DFT results

| Crystal | Symmetry | Functional | Calculated G0W0 band gap without excitonic effects [eV] |
|---|---|---|---|
| calcium oxide | - | G0W0@r2SCAN, before the exciton | 6.45 |
| cubic barium stannate | - | G0W0@r2SCAN, before the exciton | 2.95 |
| orthorhombic Y2TiO5 | - | G0W0@r2SCAN, before the exciton | 5.80 |
| L-antimony(III) oxyfluoride | Pnma | G0W0@r2SCAN, before the exciton | 5.22 |
| Ba3SrO4 | Pm-3m | G0W0@r2SCAN, before the exciton | 4.05 |
| tetragonal lanthanum oxytelluride | I4/mmm | G0W0@r2SCAN, before the exciton | 3.33 |
| orthorhombic rhenium dioxide trifluoride | Cmce | G0W0@r2SCAN, before the exciton | 7.16 |
| monoclinic potassium molybdate | C2/m | G0W0@r2SCAN, before the exciton | 7.41 |